First-principles data

Calculations on Pb substituting for Mg in MgY3O (R-3m) (1 in 7) with r2SCAN meta-GGA yield a near-Fermi-level density of states (DOS, window half-width ≈ 0.4 eV) of 0.550 states/eV per atom.
With optB86b-vdW, we obtain for RuZn4 (I4/m, no. 87) a near-Fermi-level density of states (DOS, window half-width ≈ 0.4 eV) of 0.384 states/eV per atom.
With r2SCAN meta-GGA, we obtain for Sr4Cu4Sb3As (I4mm, no. 107) a near-Fermi-level density of states (DOS, window half-width ≈ 0.4 eV) of 0.098 states/eV per atom and an alloy formation enthalpy from the P4/nmm parent compounds SrCuAs and SrCuSb of 0.930 meV per atom.
With r2SCAN meta-GGA, we obtain for CaNi2SiAs (I4mm) a near-Fermi-level density of states (DOS, window half-width ≈ 0.4 eV) of 0.596 states/eV per atom.